Al4V2O9 (P-3c1), (01-12) surface by r2SCAN → surface energy 1.58 J/m2
NiNb3F18 (R32), (10-14) surface by HSE06, as a correction to r2SCAN+rVV10 (remark: about 0.5 eV more on a face of like energy) → ionisation energy by HSE06 11.55 eV, electron affinity by HSE06 at the most stable face 8.29 eV